Computed values

According to DFT (r2SCAN), Br substituting for S (Br$_{S}$) in AgSO$_{4}$ (No. 2) (1-in-6 replacement) has a density of states within about 0.4 eV of the Fermi level of 0.322 states/eV per atom.

According to DFT (PBEsol), Sn substituting for Te (Sn$_{Te}$) in ZnTe (No. 216) (1-in-16 replacement) (remark: doubtful) has a net spin moment of the cell of 0.226 μB and a largest spin moment on one atom of 0.029 μB.

According to DFT (PBEsol), a (101)-oriented surface of VWSn (No. 139) (film thickness 6.2 Å) has a work function of 3.90 eV.

According to r2SCAN+rVV10, a (010)-oriented surface of La$_{3}$Pt$_{2}$NiZnSn$_{2}$ (No. 38) (film thickness 12.9 Å) has a surface energy of 1.24 J/m².

According to DFT-LDA, TaCl$_{4}$ (No. 12) has a calculated widest gap near the Fermi level of 1.008 eV and a calculated gap between filled and empty levels of 1.008 eV.

At the rVV10 level, Re substituting for Ge (Re$_{Ge}$) in orthorhombic GeSe (1-in-16 replacement) shows a mean distance from the doped site to its 3 nearest neighbours of 2.539 Å and a change in volume per atom of -3.061 %.

According to DFT (r2SCAN), a neutral Nb-site vacancy (v$_{Nb}$) in Ta$_{2}$NbVN$_{4}$ (No. 25) (32-atom supercell, referenced to the pure elements) has a formation energy of 4.21 eV.

According to DFT (r2SCAN), a neutral B interstitial in Pt8Ag (I4/mmm) (27-atom cell, Pt-rich) has a formation energy of -0.45 eV.

According to r2SCAN+D3(BJ), a neutral Cu interstitial in KCuS (P63/mmc) (24-atom cell) has a net spin moment of the cell of 1 μB and a largest spin moment on one atom of 0.154 μB.

At the DFT (r2SCAN) level, a (110)-oriented surface of ZrAu$_{2}$Al (No. 225) (film thickness 7.0 Å) shows a calculated band gap of 0.00 eV.

At the TM level, Au substituting for Co (Au$_{Co}$) in Mn$_{2}$CoAl (No. 216) (1-in-8 replacement) (remark: doubtful: the moment doesn't fit the electron count, so bands are partly filled on this k-mesh) shows a net spin moment of the cell of 63.25 μB and a largest spin moment on one atom of 3.529 μB.

According to DFT (r2SCAN), Ag$_{5}$Te$_{2}$S (No. 15) has a density of states within about 0.4 eV of the Fermi level of 0.394 states/eV per atom.

According to rVV10, a neutral Cl vacancy (site 2 of 3) in WCl4 (C2/m) (40-atom cell, Cl-rich) has a formation energy of 3.22 eV.

According to BLYP, Tl substituting for Cd (Tl$_{Cd}$) in CdIn$_{2}$O$_{4}$ (No. 141) (1-in-4 replacement) (remark: doubtful) has a net spin moment of the cell of 0.110 μB and a largest spin moment on one atom of 0.027 μB.

At the DFT (r2SCAN) level, Se substituting for Po (Se$_{Po}$) in Ra$_{2}$CuPoO$_{6}$ (No. 225) (1-in-4 replacement) (remark: doubtful) shows a substitution energy of 0.75 eV.

At the HISS level, a (11$\bar{2}$0)-oriented surface of TaWCN (No. 187) (film thickness 5.8 Å) shows a calculated band gap of 0.00 eV.

According to DFT (PBEsol), SrCaCu$_{2}$F$_{8}$ (No. 82) has a calculated widest gap near the Fermi level of 3.205 eV and a calculated gap between filled and empty levels of 0.815 eV.

At the DFT (r2SCAN) level, InGa$_{4}$As$_{2}$Sb$_{3}$ (No. 8) shows a calculated gap between filled and empty levels of 0.146 eV.

At the vdW-DF2 level, a (010)-oriented surface of Rb$_{2}$CdSbH (No. 11) (film thickness 7.1 Å) (remark: doubtful: it includes the strain energy of another functional's geometry) shows a surface energy of 0.32 J/m².

At the SCAN level, a 2D sheet of MgSb$_{2}$F$_{8}$ (No. 12) (2L) shows an electron affinity of 1.62 eV.

According to N12, Hg substituting for Zn in La2Ir4ZnGe3 (P-4m2) (1 in 4) has a density of states within about 0.4 eV of the Fermi level of 0.567 states/eV per atom.

According to DFT (r2SCAN), a neutral Xe interstitial in TlCrF6 (R-3) (32-atom cell) has a calculated widest gap near the Fermi level of 1.046 eV and a calculated gap between filled and empty levels of 1.046 eV.

According to SevenNet-0 (machine-learned potential), Y5Rh2O12 (C2/m) has a volume of 13.4 Å³ per atom.

According to DFT (PBEsol), hexagonal La$_{2}$O$_{3}$ has an elastic constant C44 of 64.22 GPa, a Poisson's ratio (Hill average) of 0.342, a longitudinal speed of sound in a polycrystal of 5.178 km/s, a transverse speed of sound in a polycrystal of 2.538 km/s and an elastic Debye temperature of 337.1 K. In the lab, it shows a Debye temperature of 433 K.

According to hybrid DFT (HSE06), a (100)-oriented surface of LaYBC$_{2}$ (No. 107) (film thickness 11.2 Å) has a calculated band gap of 0.00 eV.

At the r2SCAN+SOC level, a neutral Mo-on-Hf antisite (8-fold site) in Hf4MoPd3 (P4/mmm) (32-atom cell, from the pure elements) (remark: doubtful: it includes the strain energy of another functional's geometry) shows a formation energy of 1.67 eV.

At the DFT (PBEsol) level, Pd substituting for Ni (Pd$_{Ni}$) (site 2 of 2) in MgNi$_{2}$SbO$_{6}$ (No. 146) (1-in-8 replacement) shows a substitution energy of 1.20 eV.

At the hybrid DFT (HSE06) level, AuSb$_{3}$Se$_{3}$ (No. 11) shows a density of states within about 0.4 eV of the Fermi level of 0.276 states/eV per atom.

According to DFT (r2SCAN), the (11-20) surface of SnGe4S2Te3 (R3m) (8.1 Å film) has a calculated smallest direct gap of 1.044 eV.

According to hybrid DFT (HSE06), Cr$_{4}$Ru (No. 87) has a density of states within about 0.2 eV of the Fermi level of 0.791 states/eV per atom.

At the HISS level, a (001)-oriented surface of ScGe (No. 141) (film thickness 10.0 Å) (remark: doubtful: it includes the strain energy of another functional's geometry) shows a surface energy of 1.07 J/m².

At the MACE-MPA-0 (machine-learned potential) level, AgCrTe2 (R-3m) (remark: without LO-TO splitting) shows a highest zone-center phonon of 230 cm⁻¹.